Calculations on the reaction Ru(dmbd)(CO)3* → Ru(CO)3* + dmbd* on Ru(10-15) precovered with 11.8 H per nm² (1.69 nm² cell, dmbd: 2,3-dimethylbutadiene) with rev-vdW-DF2 (remark: this method missed its lab check on clean surfaces' barriers; the clean surface was searched harder than the layer; DFT didn't follow the whole path; it binds differently on the clean surface) yield an energy of the transition state less that on the clean surface, both relative to the gas of 2.19 eV.